{"compound": "the gas-phase dissociative ionization e⁻ + SiMe(NCO) → SiMe⁺ + NCO + 2 e⁻", "method": "PBE0-D3(BJ)//ωB97X-D3(BJ)", "remark": "not checked against measurements", "thermochemical threshold at 0 K [eV]": 11.85}
{"compound": "dissociative attachment process e + SbHF2 → H + SbF2⁻ in the gas phase", "method": "ωB97M-V//ωB97X-D3(BJ)", "remark": "not checked against measurements", "thermochemical threshold at 0 K [eV]": 1.26}
{"compound": "gas-phase dissociative electron attachment e⁻ + C6H6 → Ph⁻ + H", "system": "parent molecule: benzene", "method": "r2SCAN-D4//ωB97X-D3(BJ)", "remark": "not checked against measurements", "thermochemical threshold at 0 K [eV]": 3.71}
{"compound": "gas-phase ion-pair formation e⁻ + SnMe3(acac) → SnMe3⁺ + acac⁻ + e⁻", "system": "acac: acetylacetonato", "method": "PBE0-D3(BJ)//ωB97X-D3(BJ)", "remark": "not checked against measurements", "thermochemical threshold at 0 K [eV]": 6.75}
{"compound": "fragmentation of the vapor-phase THF complex ZrF4(C4H8O) on electron capture into a ZrF4⁻ ion and a THF molecule", "system": "thf: tetrahydrofuran", "method": "B2GP-PLYP-D3(BJ)//ωB97X-D3(BJ)", "remark": "not checked against measurements", "thermochemical threshold at 0 K [eV]": 0.52}
{"compound": "gas-phase dissociative electron attachment e⁻ + SiCpCl3 → SiCl3 + Cp⁻", "method": "r2SCAN-D4//ωB97X-D3(BJ)", "remark": "not checked against measurements", "thermochemical threshold at 0 K [eV]": 1.20}
{"compound": "the gas-phase dissociative electron attachment e⁻ + SnFCl3 → SnCl3 + F⁻", "method": "B2GP-PLYP-D3(BJ)//ωB97X-D3(BJ)", "remark": "not checked against measurements", "thermochemical threshold at 0 K [eV]": 1.18}
{"compound": "ion-pair production in the gas phase (e + SeO(OH) → Se(OH)⁺ + O⁻ + e)", "method": "ωB97M-V//ωB97X-D3(BJ)", "remark": "not checked against measurements", "thermochemical threshold at 0 K [eV]": 11.70}
{"compound": "ionizing collision of an electron with a free BClBr molecule producing BCl + Br⁺ + 2e", "method": "r2SCAN-D4//ωB97X-D3(BJ)", "remark": "not checked against measurements", "thermochemical threshold at 0 K [eV]": 14.97}
{"compound": "the gas-phase ion-pair formation e⁻ + AlH2(OMe) → AlH2⁺ + OCH3⁻ + e⁻", "method": "ωB97M-V//ωB97X-D3(BJ)", "remark": "not checked against measurements", "thermochemical threshold at 0 K [eV]": 10.46}
{"compound": "BO + H⁻ channel of DEA to gaseous B(O)H", "method": "r2SCAN-D4//ωB97X-D3(BJ)", "remark": "not checked against measurements", "thermochemical threshold at 0 K [eV]": 3.88}
{"compound": "the gas-phase dissociative ionization e⁻ + NOI → NI + O⁺ + 2 e⁻", "method": "ωB97M-V//ωB97X-D3(BJ)", "remark": "not checked against measurements", "thermochemical threshold at 0 K [eV]": 19.22}